First-principles data

| compound | space group | system | functional | result |
|---|---|---|---|---|
| Co3Ag3Sn2 | No. 160 | - | LDA | near-Fermi-level density of states (DOS, window half-width ≈ 0.2 eV) 0.992 states/eV per atom; near-E_F spin polarization -56.13 %; largest atomic spin magnetic moment 1.473 μB |
| MgGe2SnTe5 | No. 156 | - | LDA | near-Fermi-level density of states (DOS, window half-width ≈ 0.2 eV) 0.623 states/eV per atom |
| HfRu2NiSi4 | No. 6 | - | r2SCAN | near-Fermi-level density of states (DOS, window half-width ≈ 0.2 eV) 0.295 states/eV per atom |
| MoReS2Se2 | No. 187 | (0001) in-plane biaxial strain of +1% | r2SCAN | near-Fermi-level density of states (DOS, window half-width ≈ 0.2 eV) 0.554 states/eV per atom |